First-principles data

We ran r²SCAN+U on KCaCrF6 in P-31c, trigonal and found that its formation energy from the elements is -3.5 eV/atom.

When K4CeSm3S8 in R-3m is calculated with r²SCAN+rVV10, the formation energy from the elements is -2.2 eV/atom.

When C11H13CrNO5S in P-1, triclinic is calculated with r²SCAN+rVV10, the formation energy from the elements is -0.3 eV/atom.

When RaEuHfZrO6 in F-43m, cubic is calculated with r2SCAN, the formation energy from the elements is -3.5 eV/atom.

We ran r2SCAN on DyPtGe2 in Immm, orthorhombic and found that its formation energy from the elements is -0.9 eV/atom.

We ran r2SCAN on Sc2VCo3 in R-3m, rhombohedral and found that its formation energy from the elements is -0.2 eV/atom.

We ran r2SCAN on La2YNi2B2N3 in I4/mmm, tetragonal and found that its formation energy from the elements is -1.2 eV/atom.

When ordered Hf1.5Zr1.5In in Pmmm, orthorhombic is calculated with r2SCAN, the formation energy from the elements is -0.2 eV/atom.